DFT results

2H-phase WS2 (P63/mmc) with 1.56% As-for-S substitution (dopant concentration 5.7×10²⁰ cm⁻³), bulk layered crystal, periodic array of neutral dopants, at the undoped r2SCAN+rVV10 lattice, no spin-orbit coupling; r²SCAN on r²SCAN+rVV10 geometries (remark: not checked against measurements); shift of the valence band edge on doping (aligned at the host's cores) 0.059 eV; spectral weight kept by the valence band edge 98 %; share of the valence band edge on As 1.5 %; shift of the conduction band edge on doping (aligned at the host's cores) 0.017 eV; spectral weight kept by the conduction band edge 98 %; share of the conduction band edge on As 0.2 %
AlH(CH3)2 on Al/Ni-terminated NiAl(110); detailed balance with unit sticking on rev-vdW-DF2 (remark: this method missed its lab check on binding energies); log10 of the desorption rate constant in s⁻¹ (200 °C) -1.3; log10 of the desorption rate constant in s⁻¹ (300 °C) 1.8; log10 of the desorption rate constant in s⁻¹ (400 °C) 4.0
thermal ALD of RuSi on Ru/Si-terminated CsCl-type RuSi(110) from RuCp2, then SiHCl3, then H2, doses: 10 Pa for 2 s then 100 Pa for 10 s then 100 Pa for 10 s, with 5 s purges; a mean-field microkinetic model on optB88-vdW//rev-vdW-DF2 (worse than guessing on published processes) (remark: this model missed its lab check; growth from the precursor alone may be false; the model has no sink for the precursor's carbon, so any that stays limits growth; some by-products' volatility is assumed; no growth of RuSi, with solid SiC favoured; that may be false, as this functional puts deposition too far uphill); net Ru growth per cycle (200 °C) 0.00 atoms/nm²; net Si growth per cycle (200 °C) 0.00 atoms/nm²
the aqueous cleavage of the Ge-O bond of Ge(OH)3-OGeH3 (a cluster model of GeO2) by HF2⁻, 3 further explicit waters, etchant at 1 mol/L, associative path; r²SCAN-D4/SMD//B3LYP-D4 (remark: this method missed its lab check; the change with temperature is unreliable); log10 of the Eyring rate per bond in s⁻¹ (80 °C, 1 mol/L of etchant) 6.6
(110) surface of molybdenum with a 2×1 superstructure of oxygen in threefold hollows at half-monolayer coverage, O atom (in C4H10AlO; bonded to C and Al, and to Mo of the surface) of reacted AlMe2(OiPr) (split into C4H10AlO (on Mo and O) and CH3 (on Mo)), coverage 0.89 per nm²; r²SCAN ΔSCF on r²SCAN+rVV10 geometries (remark: its lab check passed, but had no case like this; other products may be lower); core-level O 1s binding energy (from the Fermi level, calibrated to one measured line) 531.70 eV
gaseous P(OMe), name: methoxophosphorus; ωB97M-V//ωB97X-D3(BJ); ground-state spin multiplicity 3
Al(C2H5)2Cp adsorbed on Al/Co-terminated CoAl(110); detailed balance with unit sticking on optB88-vdW//rev-vdW-DF2 (remark: the same calculation in rev-vdW-DF2 missed its lab check on binding energies); log10 of the desorption rate constant in s⁻¹ (200 °C) -8.9; log10 of the desorption rate constant in s⁻¹ (300 °C) -3.7; log10 of the desorption rate constant in s⁻¹ (400 °C) -0.1
α-Al2O3, Si-vacancy pair (Si_Al–V_O), in its lowest form at each charge; HSE06 hybrid DFT (remark: not checked against measurements); lowest principal value of the elastic dipole (positive if it expands the crystal) (charge +1, Fermi level at the valence band top) -9.7 eV; middle principal value of the elastic dipole (positive if it expands the crystal) (charge +1, Fermi level at the valence band top) -6.3 eV; highest principal value of the elastic dipole (positive if it expands the crystal) (charge +1, Fermi level at the valence band top) 1.1 eV
amorphous multicomponent oxide with In, Ga and Zn cations in a mole ratio of 5:1:6, In atom (neighbours O at 2.09, 2.14, 2.16, 2.22 and 2.24 Å; nearest metal In at 3.30 Å; 4.43 Å from the defect) at an O vacancy (charge +1; the missing O was bonded to 1 In, 1 Ga and 1 Zn; nearest metals Zn at 1.7 Å, Ga at 1.9 Å, In at 2.7 Å, Zn at 3.3 Å and Zn at 3.3 Å); HSE06 on r²SCAN geometries (remark: not checked against measurements; a learned potential made the glass; it may ionize in a larger cell; this method's Ga and In couplings were 30 to 70% too small in two measured radicals; the isotropic part lacks core polarization; this form is never the stable one in HSE06); isotropic ¹¹⁵In hyperfine coupling 81.0 MHz; principal ¹¹⁵In hyperfine value (smallest in size) 79.0 MHz; principal ¹¹⁵In hyperfine value (middle in size) 79.0 MHz; principal ¹¹⁵In hyperfine value (largest in size) 84.0 MHz
gas-phase reaction MoH2Cp2 + Si(O)(OSiH3)2 → MoH(OSiH(OSiH3)2)Cp2, second reactant: a molecular model of a silanone, which is an Si=O; surface modeled: silica; ωB97M-V//ωB97X-D3(BJ) (remark: not checked against measurements); reaction enthalpy at 298 K -201.6 kJ/mol; Gibbs energy of reaction at 100 °C and 1 bar -127.2 kJ/mol; Gibbs energy of reaction at 200 °C and 1 bar -107.2 kJ/mol; Gibbs energy of reaction at 300 °C and 1 bar -87.5 kJ/mol; Gibbs energy of reaction at 400 °C and 1 bar -67.9 kJ/mol
a 4-atom Rh cluster on bare MgO(100), lowest form found, unreacted with the surface; HSE06+D3(BJ)//r²SCAN+rVV10 (remark: the same calculation in r2SCAN+rVV10 missed its lab check); binding energy per atom against isolated adatoms (positive if bound) 1.27 eV; binding energy per atom against free atoms (positive if bound) 2.73 eV; energy to split into adsorbed clusters of 2 and 2 atoms 2.50 eV
S1 Ti1 (space group P-6m2); PBEsol + Boltzmann transport with electron-phonon scattering (remark: the same calculation in r2SCAN missed its lab check on Hall coefficients for a constant mean free path); ordinary weak-field Hall coefficient at 295 K (negative if electron-like) (field along a) 90.6 ×10⁻¹⁰ m³/C; ordinary weak-field Hall coefficient at 295 K (negative if electron-like) (field along c) 44.6 ×10⁻¹⁰ m³/C; ordinary weak-field Hall coefficient at 295 K (negative if electron-like) (averaged over directions) 75.3 ×10⁻¹⁰ m³/C; phonon-limited Hall mobility at 295 K (from the means over directions) 280 cm²/(V s)
gaseous VBr3, name: vanadium tribromide; ωB97M-V//ωB97X-D3(BJ); change in the cation's energy on relaxing from the neutral's geometry -0.29 eV; change in the anion's energy on relaxing from the neutral's geometry -0.47 eV
amorphous multicomponent oxide with In, Ga and Zn cations in a mole ratio of 4:2:3, O atom (neighbours Zn at 1.98 Å (which has 4 O), Zn at 2.03 Å (4 O), In at 2.15 Å (5 O), In at 2.28 Å (4 O); 2.82 Å from the defect) at an O vacancy (charge 0; the missing O was bonded to 2 In and 2 Zn; nearest metals In at 2.1 Å, Zn at 2.1 Å, Zn at 2.6 Å, In at 3.2 Å and In at 3.5 Å), 1 eV broadening, energy scale calibrated to ZnO's measured peak; r²SCAN with a full core hole (remark: such values missed their lab check; a learned potential made the glass; it may ionize in a larger cell; includes a lasting rearrangement of the glass); onset of the O K-edge absorption (where the cross-section reaches 0.25 Mb) 530.99 eV; centroid of the O K-edge absorption (over 528 to 548 eV) 538.20 eV; peak energy of the O K-edge absorption (1st of 3 peaks) 533.7 eV; peak energy of the O K-edge absorption (2nd of 3 peaks) 535.2 eV; peak energy of the O K-edge absorption (3rd of 3 peaks) 538.3 eV
Al6 Re1 (space group Cmcm), r2SCAN structure, axes b < a < c; r²SCAN + SOC; product ρλ of resistivity and mean free path (constant mean free path, along a) 47.9 ×10⁻¹⁶ Ω m²; product ρλ of resistivity and mean free path (constant mean free path, along b) 27.0 ×10⁻¹⁶ Ω m²; product ρλ of resistivity and mean free path (constant mean free path, along c) 22.4 ×10⁻¹⁶ Ω m²; product ρλ of resistivity and mean free path (constant mean free path, from the conductivity's mean over directions) 29.2 ×10⁻¹⁶ Ω m²
diamond cubic Si (space group Fd-3m), W on Si's site, charge 0, spin 1, about Td symmetry, nucleus: Si with 3 Si at 2.36 Å and 1 W at 2.45 Å, 2.45 Å from the atom with the most spin, mean of 4 alike; HSE06 hybrid DFT (remark: the isotropic part lacks core polarization); isotropic ²⁹Si hyperfine coupling a 34.0 MHz; axial ²⁹Si hyperfine coupling b (A∥ = a + 2b) 1.30 MHz
amorphous SiO2 surface at a coverage of 4.1 F atoms per nm², surface O atom (bonded to Si, and to Al of the adsorbate; 0.4 Å below the adsorbate-free surface's top heavy atom) beside reacted AlMe3 (split into C2H6Al (on F and O) and CH3 (on Si)), coverage 0.69 per nm²; r²SCAN ΔSCF on r²SCAN+rVV10 geometries (remark: its lab check passed, but had no case like this; one small patch, and a learned potential made the glass; the surface is metastable, as it has a lower form; other products may be lower); core-level O 1s binding energy (from the vacuum level of the adsorbate-free surface, calibrated to one measured line) 537.64 eV; core-level O 1s binding-energy shift (relative to the substrate's own line) -1.16 eV; initial-state part of the O 1s shift (relative to the substrate's own line) -1.21 eV; final-state (screening) part of the O 1s shift (relative to the substrate's own line) 0.05 eV
Pd2Si (space group P-62m); r2SCAN meta-GGA (remark: not checked against measurements); bulk ballistic conductance per area at 300 K (along [1-210]) 0.357 ×10¹⁵ S/m²
amorphous Si3N4 with surface densities of 4.3 NH2 and 4.3 NH per nm², reaction N-H* + Hf(NMe2)4 → N-Hf(NMe2)3* + HNMe2 (Hf(NMe2)4 = tetrakis(dimethylamido)hafnium) at a full inhibitor layer of acetic acid (bound by AcOH + NH2* → C2H3O2* + NH3; 4.3 per nm²), less one molecule per cell,, 1.16 nm² cell, gas at 10 Pa; transition-state theory on r²SCAN+rVV10 (remark: not checked against measurements; its edge-sharing tetrahedra may be unusually reactive; one patch of a glass that a learned potential made; the slab has a lower form; with estimated vibrations); log10 of the net rate per site in s⁻¹, ignoring competing reactions (150 °C) -5.6; log10 of the net rate per site in s⁻¹, ignoring competing reactions (250 °C) -5.5; log10 of the net rate per site in s⁻¹, ignoring competing reactions (350 °C) -5.4
Co2 Si2 Zr1 (space group I4/mmm), (001) top surface, current in that plane and perpendicular to [100], single crystal with fully diffuse surfaces; r²SCAN + a Boltzmann size-effect model (remark: not checked against measurements; its bulk resistivity comes from a calculation that missed its lab check); square-wire resistivity at 295 K (5 nm wide) 52.5 μΩ cm; square-wire resistivity at 295 K (10 nm wide) 35.4 μΩ cm; square-wire resistivity at 295 K (20 nm wide) 26.1 μΩ cm
isolated Ti adatom on an unsupported 1T-ZrSe2 monolayer; r²SCAN+rVV10 (remark: a further charge may be stable); most stable charge with Fermi level in mid gap 1 e
initially clean Cu(111) after adsorption of 4.6 F atoms per nm², removal of one surface atom as CuF2(g), 0.66 nm² cell; r²SCAN+rVV10 (remark: not checked against measurements; an upper bound); removal energy (at the easiest site found, with any ligands taken from the surface) 4.64 eV
amorphous multicomponent oxide with In, Ga and Zn cations in a mole ratio of 10:1:1, O atom (bonded to 2 In and 1 Ga; 2.65 Å from the defect) at interstitial H (charge +1; as a hydroxyl; nearest metals In at 2.5 Å, In at 2.6 Å, Zn at 2.8 Å, In at 3.1 Å and Ga at 3.3 Å); HSE06 on r²SCAN geometries (remark: such values missed their lab check; a learned potential made the glass; the sign means little, as η is near 1); quadrupole coupling C_Q of ¹⁷O 4.99 MHz
Si3N4 layer on the (1-100) surface of GaN, Ga atom (bonded to 1 H at 1.59 Å and 3 N at 1.94 to 1.95 Å; 0.9 Å into the GaN from the interface) in a stack; HSE06 hybrid DFT (remark: one small model of the interface); intrinsic-atomic-orbital (IAO) charge of Ga (ground state) 0.76 e